First-principles data

Compound; Symmetry; Method; Result
RhIr3Ga4; P4/mmm; r²SCAN; B0 236 GPa
SrLaZn4; Pmmm; r²SCAN; "shortest Zn–Zn bond length 2.57 Å; nearest-neighbour La–Zn distance 3.29 Å; nearest-neighbour Sr–Zn distance 3.32 Å"